First-principles data

| compound | case | method | remark | +1/-1 trap level above the InP valence band edge [eV] |
|---|---|---|---|---|
| V_P-O complex near the interface of Al2O3 on In-terminated InP(001) | 2.0 Å deep in InP, from interface 1 at its cation-terminated top (001) face bordering Al2O3 | DFT-r2SCAN | one site in one model; includes a wider rearrangement of the stack; the same calculation in HSE06 missed its lab check | 0.74 |